Calculated properties

HSE06 hybrid DFT gives monoclinic Zn$_2$SnSiN$_4$ in #7 a heat of formation of -0.42 eV/atom.
HSE06+D3 gives Si4BiAsH4 in R3m a heat of formation of 0.10 eV/atom.
r²SCAN+rVV10 gives rhombohedral Ba$_4$La$_3$H$_{17}$ in #148 a heat of formation of -0.66 eV/atom.
r2SCAN meta-GGA predicts that trigonal MgGa$_4$SnTe$_4$I$_4$ in #156 has a heat of formation of -0.61 eV/atom.
r²SCAN+rVV10 gives rhombohedral LiSbTe$_2$ in #166 a heat of formation of -0.50 eV/atom.
r2SCAN meta-GGA gives monoclinic NiAlO$_2$ in #12 a heat of formation of -2.24 eV/atom.
r²SCAN+U gives monoclinic Mg$_{15}$V$_2$O$_{18}$ in #12 a heat of formation of -2.96 eV/atom.
r2SCAN meta-GGA predicts that Co3GaB in Pm-3m has a heat of formation of 0.00 eV/atom.
r2SCAN meta-GGA predicts that tetragonal Ir$_2$HgAs$_2$ in #139 has a heat of formation of -0.18 eV/atom.
r²SCAN+rVV10 predicts that triclinic KHf$_{20}$HTe$_8$ in #1 has a heat of formation of -0.51 eV/atom.
r2SCAN meta-GGA gives rhombohedral ordered Zr$_{0.75}$Ti$_{0.25}$N in #166 a heat of formation of -1.90 eV/atom.
r2SCAN meta-GGA gives HfNiSb in P63mc a heat of formation of -0.56 eV/atom.
PBE0 predicts that tetragonal Sr$_2$HfSi$_8$O$_{20}$ in #97 has a heat of formation of -3.04 eV/atom.
r2SCAN meta-GGA predicts that orthorhombic Ca$_3$Y$_2$Ge$_5$ in #63 has a heat of formation of -0.84 eV/atom.
r2SCAN meta-GGA predicts that monoclinic Ba$_5$Ge$_4$S$_3$ in #11 has a heat of formation of -1.47 eV/atom.
r²SCAN+rVV10 predicts that rhombohedral K$_3$Y$_2$Zr$_4$Co$_4$Bi$_5$Se$_2$ in #160 has a heat of formation of -0.74 eV/atom.